Computed values

HfTiMoPd [F-43m], on the lattice of HfTiMoCu | MS1 | near-Fermi-level density of states (DOS, window half-width ≈ 0.2 eV): 0.386 states/eV per atom | mean magnitude of the group velocity on the Fermi surface: 4.009 10⁵ m/s
As2NbSi2Zr [P4mm] | r²SCAN+SOC | near-Fermi-level density of states (DOS, window half-width ≈ 0.2 eV): 0.259 states/eV per atom
LiZn2GaPb [I-4m2] | r²SCAN+SOC | near-Fermi-level density of states (DOS, window half-width ≈ 0.2 eV): 0.308 states/eV per atom
Al2Ti [P6_222] | TM | near-Fermi-level density of states (DOS, window half-width ≈ 0.2 eV): 1.289 states/eV per atom
In6Ir [P4/mmm], ε_biax = -3% in the (001) plane, all other strains zero | mBEEF | near-Fermi-level density of states (DOS, window half-width ≈ 0.2 eV): 0.445 states/eV per atom
EuAgSeF [P4/nmm] | PBEsol+SOC | near-Fermi-level density of states (DOS, window half-width ≈ 0.2 eV): 1.330 states/eV per atom | max. atomic spin moment ms: 6.552 μB | highest atom-resolved orbital moment mL in absolute value: 0.257 μB
As2Ga3N [P3m1], (10-10) in-plane biaxial strain of -1.2% | r2SCAN | near-Fermi-level density of states (DOS, window half-width ≈ 0.2 eV): 0.070 states/eV per atom | elastic strain energy: 2.320 meV per atom | average in-plane normal stress (+ tensile, − compressive): -1.702 GPa
Ta7Cr [Cmmm] | HSE06 | near-Fermi-level density of states (DOS, window half-width ≈ 0.2 eV): 0.972 states/eV per atom
AlPt2SrTi [I-4m2] | PBEsol+SOC | near-Fermi-level density of states (DOS, window half-width ≈ 0.2 eV): 0.975 states/eV per atom
Au2GaY3 [P4/mmm] | HSE12s+SOC | near-Fermi-level density of states (DOS, window half-width ≈ 0.2 eV): 0.461 states/eV per atom | isotropic shear modulus μ (Hill approximation): 39.34 GPa | Young's modulus (Voigt–Reuss–Hill average): 101.5 GPa | C11: 121.9 GPa | C12: 58.43 GPa | C13: 59.75 GPa
HfNb2TaN4 [P3m1], on the lattice of HfNb2VN4 | r2SCAN | near-Fermi-level density of states (DOS, window half-width ≈ 0.2 eV): 0.183 states/eV per atom
CaInSeS [R3m], on the lattice of CaYSeS | HSE12s | near-Fermi-level density of states (DOS, window half-width ≈ 0.2 eV): 0.612 states/eV per atom | mean magnitude of the group velocity on the Fermi surface: 2.613 10⁵ m/s
Ca2Rh3Zn [R-3m] | r2SCAN | near-Fermi-level density of states (DOS, window half-width ≈ 0.2 eV): 0.750 states/eV per atom | intraband plasma frequency ωp (isotropic average): 3.376 eV | in-plane Drude plasma frequency: 3.846 eV | Drude plasma energy ħω_p along the c axis: 2.146 eV | ρ0λ averaged over transport directions: 18.59 10⁻¹⁶ Ω m² | (ρλ)_ab: 14.67 10⁻¹⁶ Ω m²
InSiTi6 [P-6m2] | LDA | near-Fermi-level density of states (DOS, window half-width ≈ 0.2 eV): 0.831 states/eV per atom
antiperovskite Cr3NPt | revTPSS (remark: not the ground state; doubtful) | near-Fermi-level density of states (DOS, window half-width ≈ 0.2 eV): 1.424 states/eV per atom
CHf2Sb [R-3m] | LDA | near-Fermi-level density of states (DOS, window half-width ≈ 0.2 eV): 0.513 states/eV per atom | mean magnitude of the group velocity on the Fermi surface: 5.580 10⁵ m/s
CsCl-type InRh | SCAN (remark: doubtful: the average over energy may be far from the value at the Fermi level itself, and can even change the other way) | near-Fermi-level density of states (DOS, window half-width ≈ 0.2 eV): 0.585 states/eV per atom
1T-niobium diselenide, ε = +1.5% along [1-100], all other strain components zero | optPBE-vdW | near-Fermi-level density of states (DOS, window half-width ≈ 0.2 eV): 0.667 states/eV per atom | mean magnitude of the group velocity on the Fermi surface: 4.051 10⁵ m/s | elastic strain energy: 1.544 meV per atom | uniaxial stress (tension positive): 1.586 GPa
Cu2Hf [P6/mmm], (0001) in-plane biaxial strain of +0.75% | SG4 | near-Fermi-level density of states (DOS, window half-width ≈ 0.2 eV): 0.504 states/eV per atom | mean magnitude of the group velocity on the Fermi surface: 4.456 10⁵ m/s | average in-plane normal stress (+ tensile, − compressive): 1.583 GPa
ZrPt2SSe5 [P3m1], +2.25% uniaxial strain along [0001] | rVV10 | near-Fermi-level density of states (DOS, window half-width ≈ 0.2 eV): 0.127 states/eV per atom | elastic strain energy: 1.171 meV per atom | uniaxial stress (tension positive): 0.720 GPa
HfNZr3 [Pm-3m] | BEEF-vdW | near-Fermi-level density of states (DOS, window half-width ≈ 0.2 eV): 0.878 states/eV per atom
HfSbZn [P4/nmm] | LDA | near-Fermi-level density of states (DOS, window half-width ≈ 0.2 eV): 0.389 states/eV per atom
WC-type zirconium monosulfide, (10-10) in-plane biaxial strain of +2% | r²SCAN+SOC | near-Fermi-level density of states (DOS, window half-width ≈ 0.2 eV): 0.070 states/eV per atom | elastic strain energy: 12.08 meV per atom | average in-plane normal stress (+ tensile, − compressive): 5.399 GPa
Hf2ZrCuN [P4/mmm], on the lattice of Hf2ZrAgN | HISS | near-Fermi-level density of states (DOS, window half-width ≈ 0.2 eV): 0.319 states/eV per atom
AgCuPt2 [P4mm] | rev-vdW-DF2 | near-Fermi-level density of states (DOS, window half-width ≈ 0.2 eV): 0.882 states/eV per atom | mean magnitude of the group velocity on the Fermi surface: 3.950 10⁵ m/s
In2SY2 [R-3m] | vdW-DF2 | near-Fermi-level density of states (DOS, window half-width ≈ 0.2 eV): 0.683 states/eV per atom
Ag2AlSiZn4 [P-6m2] | PBEsol | near-Fermi-level density of states (DOS, window half-width ≈ 0.2 eV): 0.299 states/eV per atom
Co4Fe3Ge [P4/mmm], external pressure of 8 GPa | HLE17 | near-Fermi-level density of states (DOS, window half-width ≈ 0.2 eV): 0.525 states/eV per atom | spin polarisation in the vicinity of the Fermi level: -49.89 % | max. atomic spin moment ms: 2.971 μB
HfMnRu2 [P4/mmm] | r²SCAN-L | near-Fermi-level density of states (DOS, window half-width ≈ 0.2 eV): 0.502 states/eV per atom | mean magnitude of the group velocity on the Fermi surface: 4.380 10⁵ m/s | spin polarisation in the vicinity of the Fermi level: 56.59 % | max. atomic spin moment ms: 3.457 μB
ordered Sn0.5Ge0.5 [Pmma], external pressure of 4 GPa | WC | near-Fermi-level density of states (DOS, window half-width ≈ 0.2 eV): 0.078 states/eV per atom
Sc3CuIn3Si2 [P-62m] | AM05 | near-Fermi-level density of states (DOS, window half-width ≈ 0.2 eV): 0.583 states/eV per atom
MgSn2Y [P4/mmm], +2.25% shear, axes [001] and [110] | r2SCAN | near-Fermi-level density of states (DOS, window half-width ≈ 0.2 eV): 0.433 states/eV per atom | mean magnitude of the group velocity on the Fermi surface: 7.478 10⁵ m/s | elastic strain energy: 1.021 meV per atom | τ_shear: 0.602 GPa